Calculated properties

HgZnS2 (space group Cm), biaxially strained by +0.75% in the (010) plane
functional: SevenNet-l3i5 (machine-learned potential)
E_strain: 0.704 meV per atom
average of the two in-plane principal stresses (tension taken as positive): 0.644 GPa

MoSTe (space group R3m), +1% [1-100] uniaxial strain
functional: r2SCAN+D3(BJ)
E_strain: 1.042 meV per atom
tension-positive uniaxial stress: 1.580 GPa

Mg2CdZnS4 (space group I-42m), biaxially strained by -1.2% in the (001) plane
functional: PET-MAD-S 1.6 (machine-learned potential)
E_strain: 1.231 meV per atom
average of the two in-plane principal stresses (tension taken as positive): -0.741 GPa

Zn5Se2Te3 (space group I-4m2), +3% [001] uniaxial strain
functional: LDA
E_strain: 3.030 meV per atom
tension-positive uniaxial stress: 1.317 GPa

potarite (PdHg) (space group P4/mmm), +4.5% biaxial strain in the (001) plane, other dimensions held
functional: PET-OMat-S (machine-learned potential)
E_strain: 45.68 meV per atom
average of the two in-plane principal stresses (tension taken as positive): 7.897 GPa

MgZn3O4 (space group Amm2), +2.25% [001] uniaxial strain
functional: rigid-ion Morse (force field)
E_strain: 2.106 meV per atom
tension-positive uniaxial stress: 2.504 GPa

baddeleyite-type NbNO (space group P21/c), +3% biaxial strain in the (001) plane, other dimensions held
functional: GGA-PBEsol
E_strain: 33.62 meV per atom
average of the two in-plane principal stresses (tension taken as positive): 16.10 GPa

K4ZnP2 (space group C2221), biaxially strained by +4.5% in the (001) plane
functional: GGA-PBEsol
E_strain: 12.57 meV per atom
average of the two in-plane principal stresses (tension taken as positive): 1.567 GPa

Pt2Pd2GeSi3 (space group Pm), biaxially strained by +2% in the (001) plane
functional: PET-OMAD-S (machine-learned potential)
E_strain: 7.973 meV per atom
average of the two in-plane principal stresses (tension taken as positive): 4.224 GPa

KCdSb (space group P4/nmm), +1.5% [110] uniaxial strain
functional: r²SCAN
E_strain: 0.782 meV per atom
tension-positive uniaxial stress: 0.479 GPa

LaZn2Pt3 (space group Cmmm), -0.8% [010] uniaxial strain
functional: GGA-PBE
E_strain: 0.325 meV per atom
tension-positive uniaxial stress: -0.722 GPa

LaYAl2O6 (space group R32), biaxially strained by -2.4% in the (0001) plane
functional: GGA-PBEsol
E_strain: 18.97 meV per atom
average of the two in-plane principal stresses (tension taken as positive): -12.20 GPa

PtPdSe2S2, 2D form, uniaxial strain of +1% parallel to the shortest primitive vector
functional: GGA-PBE
E_strain: 0.709 meV per atom
2D uniaxial stress σ (positive in tension): 0.525 N/m

Ga2AlSb3 (space group P3m1), biaxially strained by +1.6% in the (0001) plane, cell otherwise fixed
functional: PET-OMAD-S (machine-learned potential)
E_strain: 5.345 meV per atom
average of the two in-plane principal stresses (tension taken as positive): 1.824 GPa

PtO2 (space group P63mc), -3% uniaxial strain along [1-100], other dimensions held
functional: PBE+D3(BJ)
E_strain: 12.29 meV per atom
tension-positive uniaxial stress: -10.40 GPa

Ge5Si (space group Imm2), -3% [100] uniaxial strain
functional: LDA
E_strain: 9.304 meV per atom
tension-positive uniaxial stress: -4.736 GPa

LiNbO3-type MgSnO3, -3% [0001] uniaxial strain
functional: PET-OMat-S (machine-learned potential)
E_strain: 6.423 meV per atom
tension-positive uniaxial stress: -5.848 GPa

In2Ga2SSe3 (space group P3m1), biaxially strained by +2% in the (0001) plane
functional: MACE-MPA-0+D3(BJ) (machine-learned potential)
E_strain: 6.518 meV per atom
average of the two in-plane principal stresses (tension taken as positive): 1.878 GPa

Mg2CdZn3O6 (space group P3m1), +2.4% biaxial strain in the (11-20) plane, other dimensions held
functional: PET-OMat-S (machine-learned potential)
E_strain: 12.54 meV per atom
average of the two in-plane principal stresses (tension taken as positive): 7.559 GPa

ZrSnSi2O8 (space group Immm), biaxially strained by -3% in the (001) plane
functional: rigid-ion Morse (force field)
E_strain: 46.37 meV per atom
average of the two in-plane principal stresses (tension taken as positive): -25.57 GPa

GeSi2O6 (space group C2), biaxially strained by -0.75% in the (001) plane
functional: rigid-ion Morse (force field)
E_strain: 0.376 meV per atom
average of the two in-plane principal stresses (tension taken as positive): -0.564 GPa

SnSiO4 (space group Cmmm), +3% shear deformation between [010] and [100]
functional: rigid-ion Morse (force field)
E_strain: 2.998 meV per atom
stress in shear: 3.152 GPa

CLYC (Cs2LiYCl6), +2% [110] uniaxial strain
functional: PET-MAD-S 1.6 (machine-learned potential)
E_strain: 1.074 meV per atom
tension-positive uniaxial stress: 0.586 GPa

Nb2MoO6 (space group P42/mnm), -2.25% [001] uniaxial strain
functional: PET-OMat-S (machine-learned potential)
remark: doubtful: it relaxed to a cell whose proportions differ from the given one's by over 8%
E_strain: 2.588 meV per atom
tension-positive uniaxial stress: -3.056 GPa

Bi2S3 (space group R-3m), biaxially strained by -0.75% in the (0001) plane
functional: optB88-vdW
E_strain: 0.893 meV per atom
average of the two in-plane principal stresses (tension taken as positive): -0.715 GPa

In4AlGa3N7P (space group Pm), +4.5% biaxial strain in the (001) plane, other dimensions held
functional: PET-MAD-S 1.6 (machine-learned potential)
E_strain: 52.85 meV per atom
average of the two in-plane principal stresses (tension taken as positive): 12.10 GPa

beta-SrSi2 (space group I41/amd), -1.2% [001] uniaxial strain
functional: CHGNet 0.3.0 (machine-learned potential)
E_strain: 0.447 meV per atom
tension-positive uniaxial stress: -0.417 GPa

SnGeO4 (space group Cmmm), +0.5% biaxial strain in the (001) plane
functional: PET-MAD-S 1.6 (machine-learned potential)
E_strain: 0.599 meV per atom
average of the two in-plane principal stresses (tension taken as positive): 1.779 GPa

wurtzite GaN, biaxially strained by +1% in the (0001) plane, cell otherwise fixed
functional: GFN1-xTB (tight binding)
E_strain: 1.913 meV per atom
average of the two in-plane principal stresses (tension taken as positive): 2.284 GPa

HfZrS3Se (space group P3m1), +1% [0001] uniaxial strain
functional: MACE-MPA-0+D3(BJ) (machine-learned potential)
E_strain: 0.290 meV per atom
tension-positive uniaxial stress: 0.383 GPa

FeSb (space group Cmcm), biaxially strained by +1% in the (001) plane, cell otherwise fixed
functional: PET-OMat-S (machine-learned potential)
E_strain: 1.682 meV per atom
average of the two in-plane principal stresses (tension taken as positive): 1.501 GPa

Y2InGaO6 (space group P-6m2), +2% uniaxial strain along [11-20], other dimensions held
functional: MACE-MPA-0 (machine-learned potential)
E_strain: 3.678 meV per atom
tension-positive uniaxial stress: 4.210 GPa